transition-state theory on HSE06-D3(BJ)//r2SCAN+rVV10 gives the reaction Hf(NMe2)4 → HfC8H24N4(H)* (in which the surface's O-H bond parts, with what it took from the surface in brackets; Hf(NMe2)4 = tetrakis(dimethylamido)hafnium) at a full inhibitor layer of butyltrihydroxysilane (bound by Si(nBu)(OH)3 + OH* → SiC4H11O3* + H2O; 4.2 per nm²), less one molecule per cell, on amorphous HfO$_2$ with 6.7 OH/nm² (1.19 nm² surface unit cell, gas-phase pressure of 10 Pa) (remark: not checked against measurements; from a constrained structure, not a true saddle; one patch of a glass that a learned potential made; the product can fall back, so it assumes a further step that takes 1 s; the reference layer relaxed to a lower form; with estimated vibrations) a log10 of the net rate per site in s⁻¹ at 150 °C, ignoring competing reactions of -4.8, a log10 of the net rate per site in s⁻¹ at 250 °C, ignoring competing reactions of -7.8 and a log10 of the net rate per site in s⁻¹ at 350 °C, ignoring competing reactions of -9.9.